Formula & Space group & System & Theory & Remark & Result \\
\hline
tetragonal MgPb2ZnS4 & I-4, tetragonal & - & DFT-PBEsol & - & mean NN distance 2.474 Å; shortest center-to-vertex distance in the Pb coordination polyhedron 2.830 Å; longest Pb–X distance (X = first-shell neighbor) 2.848 Å \\
trigonal Ti2S3Se & P3m1, trigonal & - & rev-vdW-DF2 & - & V/N 19.2 Å³ per atom \\
Sc2C2N4O & C2/c & - & r2SCAN+rVV10 & - & theoretical E_g^dir 3.299 eV \\
monoclinic C3H3BrN2O3 & P2_1/m, monoclinic & biaxial ε_∥ = +1%, (001) plane & HSE06+D3 & - & V/N 12.5 Å³ per atom \\
orthorhombic Ir7Ag & Fmm2, orthorhombic & - & DFT-PBEsol & - & mass per unit volume 21.00 g/cm^3; mean NN distance 2.688 Å; lattice parameter a 5.480 Å; unit cell dimension b 8.829 Å; lattice parameter c 9.502 Å; mean Ir-site bond distance (CN = 12) 2.728 Å \\
hexagonal ScAgO2 & P6_3/mmc, hexagonal & in the LuAgO2 lattice & mBJ & doubtful & hole eff. mass (directional harmonic avg.) 3.342 mₑ \\
TiAl2 & I41/amd & +1% biaxial strain in the (001) plane & TPSS & - & density of states within about 0.4 eV of the Fermi energy 0.457 states/eV per atom \\
rhombohedral KNaBeGeCl6 & R3, rhombohedral & - & DFT-r2SCAN & - & V/N 28.0 Å³ per atom \\
trigonal Ga6NP4As & P3m1, trigonal & - & DFT (LDA) & - & theoretical band-gap energy 0.00 eV \\
tetragonal GdAgSe2 & I4_1md, tetragonal & at a pressure of 1.5 GPa & DFT-r2SCAN & - & largest local spin magnetic moment μ_spin 6.753 μ_B \\
cubic In7Te & Fm-3m, cubic & +1.5% uniaxial deformation along [110], cell otherwise fixed & MACE-MPA-0 (machine-learned potential) & - & elastic strain energy 0.710 meV/atom; stress along the uniaxial loading direction (positive for tension) 0.533 GPa \\
tetragonal MgZn2O3 & I-4m2, tetragonal & - & DFT-PBEsol & - & formation enthalpy -1.89 eV atom⁻¹ \\
tetragonal Sc2OsPd & P4/mmm, tetragonal & in the Sc2OsNi lattice & PET-OMat-S (machine-learned potential) & - & bulk modulus 169 GPa \\
hexagonal Ba2TlPCl2 & P-6m2, hexagonal & - & DFT-r2SCAN & - & lattice parameter a 4.498 Å; lattice parameter c 11.94 Å; mass per unit volume 4.613 g/cm^3; mean NN distance 3.214 Å; shortest center-to-vertex distance in the P coordination polyhedron 3.161 Å; longest P–X distance (X = first-shell neighbor) 3.161 Å \\
trigonal V3Se4Te2 & P3m1, trigonal & - & PBEsol+DMFT & - & long-time d-shell moment in the paramagnet (maximum over sites) 0.754 μ_B; largest instantaneous d-shell magnetic moment 1.996 μ_B; quasi-particle mass in units of the bare band mass 1.676 \\
tetragonal Li2GeBr4 & I4/mmm, tetragonal & - & MS0 & - & hole eff. mass (directional harmonic avg.) 0.179 mₑ \\